At the harmonic transition-state theory on optB88-vdW//rev-vdW-DF2 level, the surface reaction AlBrCl₂_ads → AlBrCl_ads + Cl_ads on Al₃Sc(111), Al/Sc termination (remark: the same calculation in rev-vdW-DF2 missed its lab check on barriers) shows a log10 of the forward rate constant in s⁻¹ (200 °C) of 10.5, a log10 of the forward rate constant in s⁻¹ (300 °C) of 10.9, a log10 of the forward rate constant in s⁻¹ (400 °C) of 11.1, a log10 of the backward rate constant in s⁻¹ (300 °C, per site at unit coverages) of 9.8 and a log10 of the reaction probability per collision from the gas (300 °C) of 0.0.
According to harmonic transition-state theory on rev-vdW-DF2, the surface reaction SiH₂I₂(ad) → SiH₂I(ad) + I(ad) on the Si termination of tetragonal MoSi₂(112) in the presence of preadsorbed Si (16.9 atoms per nm²) (surface cell area 1.24 nm²) (remark: this method missed its lab check on clean surfaces' barriers; the surface itself rearranges; the layer rearranges into a lower form than its reference; the layer has a lower arrangement that the search missed; counts from the reactant's rearranged layer) has a log10 of the forward rate constant in s⁻¹ (200 °C) of 10.5, a log10 of the forward rate constant in s⁻¹ (300 °C) of 10.9, a log10 of the forward rate constant in s⁻¹ (400 °C) of 11.1 and a log10 of the backward rate constant in s⁻¹ (300 °C, per site at unit coverages) of -1.9.
At the harmonic transition-state theory on rev-vdW-DF2 level, the reaction Ta(CH3CH(CH2)CH3)F4* → Ta(CH3C(CH2)CH3)F4* + H* on Al-terminated Al3Ta(110) (remark: this method missed its lab check on barriers; the barrier may be too low, as DFT didn't follow the whole path) shows a log10 of the forward rate constant in s⁻¹ (200 °C) of 8.5, a log10 of the forward rate constant in s⁻¹ (300 °C) of 9.3, a log10 of the forward rate constant in s⁻¹ (400 °C) of 9.8 and a log10 of the backward rate constant in s⁻¹ (300 °C, per site at unit coverages) of 12.3.
According to harmonic transition-state theory on optB88-vdW//rev-vdW-DF2, Ni(CH₃N(CH₃)CH₂CHN(CH₃)CH₃)Cl₂(ad) → NiCl₂(ad) + CH₃N(CH₃)CH₂CHN(CH₃)CH₃(ad) on NiAl(110) (Al/Ni termination) (remark: the same calculation in rev-vdW-DF2 missed its lab check on barriers; the barrier may be far too high, as the path may not begin at the reactant's lowest pose) has a log10 of the forward rate constant in s⁻¹ (200 °C) of 1.8, a log10 of the forward rate constant in s⁻¹ (300 °C) of 4.0, a log10 of the forward rate constant in s⁻¹ (400 °C) of 5.5 and a log10 of the backward rate constant in s⁻¹ (300 °C, per site at unit coverages) of 3.5.